Simulation summary

orthorhombic Ni$_2$GaAlS$_5$ in Pmc2$_1$, no. 26; r2SCAN+rVV10 (remark: the magnetic order is undecided); net magnetic moment: 0.00 μB/atom
monoclinic PtInS$_4$ in P2$_1$/m, no. 11; r2SCAN+rVV10; net magnetic moment: 0.00 μB/atom
inverse perovskite Sr$_3$SbN; r²SCAN; net magnetic moment: 0.00 μB/atom
monoclinic Ba$_2$VO$_4$ in P2$_1$/c, no. 14; r2SCAN+U (remark: the magnetic order is undecided); net magnetic moment: 0.00 μB/atom
rhombohedral CaMgO$_2$ in R$\bar{3}$m, no. 166; r²SCAN; net magnetic moment: 0.00 μB/atom
rhombohedral FeTa$_2$WO$_6$F$_6$ in R$\bar{3}$, no. 148; r2SCAN+U+rVV10 (remark: the magnetic order is undecided); net magnetic moment: 0.25 μB/atom
K5AgS2 in I4/mcm; r²SCAN; net magnetic moment: 0.00 μB/atom
monoclinic CsNiO$_2$ in C2/c, no. 15; r²SCAN; net magnetic moment: 0.00 μB/atom
orthorhombic SrCaLu$_2$O$_5$ in Cmcm, no. 63; r²SCAN; net magnetic moment: 0.00 μB/atom
hexagonal Ba$_5$Zr$_2$P$_3$ in P$\bar{6}$m2, no. 187; r²SCAN (remark: the magnetic order is undecided); net magnetic moment: 0.06 μB/atom
V2O3 in Pbcn; r2SCAN+U (remark: the magnetic order is undecided); net magnetic moment: 0.80 μB/atom
Ca2LaGaS5 in P4/mmm; r²SCAN; net magnetic moment: 0.00 μB/atom
Y3RuSb6 in P21; r2SCAN+rVV10; net magnetic moment: 0.00 μB/atom
cubic ordered Cs$_{0.75}$Na$_{0.25}$Au in I$\bar{4}$3m, no. 217; r²SCAN; net magnetic moment: 0.00 μB/atom
monoclinic CuRuO$_2$ in P2$_1$/m, no. 11; r²SCAN; net magnetic moment: 0.00 μB/atom
triclinic BiNb$_2$O$_7$ in P1, no. 1; r2SCAN+rVV10; net magnetic moment: 0.00 μB/atom
NbCuAu3As3 in P3; r2SCAN+rVV10; net magnetic moment: 0.00 μB/atom
Mn3SiO8 in C2/m; HSE06; net magnetic moment: 0.00 μB/atom
orthorhombic YZr$_2$Te$_3$ in Pmm2, no. 25; r2SCAN+rVV10 (remark: the magnetic order is undecided); net magnetic moment: 0.01 μB/atom
triclinic ZnFeAl$_2$Te$_6$ in P$\bar{1}$, no. 2; r2SCAN+rVV10 (remark: the magnetic order is undecided); net magnetic moment: 0.02 μB/atom
orthorhombic Ag$_3$VO$_4$ in P2$_1$2$_1$2$_1$, no. 19; r²SCAN; net magnetic moment: 0.00 μB/atom
ZnScInSe4 in R3m; r2SCAN+rVV10; net magnetic moment: 0.00 μB/atom
tetragonal Ba$_2$HfReN$_5$ in I4/mmm, no. 139; r²SCAN; net magnetic moment: 0.00 μB/atom
VCuSi in P21/c; r²SCAN (remark: the magnetic order is undecided); net magnetic moment: 0.04 μB/atom
monoclinic AgInZrTe$_4$ in C2, no. 5; r2SCAN+rVV10; net magnetic moment: 0.00 μB/atom
orthorhombic Zn$_3$HfPN$_5$ in Pmmn, no. 59; r2SCAN+rVV10; net magnetic moment: 0.00 μB/atom
tetragonal SmMn$_2$Si$_2$ in I4/mmm, no. 139; r²SCAN (remark: 4f moments left out); net magnetic moment: 0.00 μB/atom
trigonal Ni$_2$Cu$_3$Bi$_3$ in P$\bar{3}$, no. 147; r2SCAN+rVV10 (remark: the magnetic order is undecided); net magnetic moment: 0.16 μB/atom
monoclinic Cu$_6$Ni$_3$W$_4$S$_{20}$ in C2, no. 5; r2SCAN+rVV10 (remark: the magnetic order is undecided); net magnetic moment: 0.06 μB/atom
AuTaSe in Cc; r2SCAN+rVV10 (remark: the magnetic order is undecided); net magnetic moment: 0.07 μB/atom
tetragonal MnNbO$_4$ in I4$_1$md, no. 109; r2SCAN+U; net magnetic moment: 0.00 μB/atom
orthorhombic GaTiAsO$_6$ in Pna2$_1$, no. 33; r2SCAN+rVV10; net magnetic moment: 0.00 μB/atom